{"compound": "hexagonal Ba-Pd-In compound BaPdIn(10-10) surface", "space_group": "P-62m", "system": "6.7 Å thick layer", "method": "HSE", "vacuum work function [eV]": 2.2}
{"compound": "Sc-Pd-Cu compound Sc2PdCu2", "system": "slab cut parallel to the (110) plane, with a thickness of about 12 Å, orientation given in the ordered crystal's own axes", "method": "vdW-DF3-opt1", "vacuum work function [eV]": 3.9}
{"compound": "monoclinic V3S4 (vanadium sulfide)", "space_group": "C2/m", "system": "(110) slab, 6.1 Å thick layer", "method": "PBEsol+SOC", "remark": "not the ground state", "vacuum work function [eV]": 4.9}
{"compound": "tetragonal V-Ru-Ni-Ga compound VRuNiGa(100) surface", "space_group": "I-4m2", "system": "7.6 Å thick layer", "method": "mBEEF", "vacuum work function [eV]": 4.7}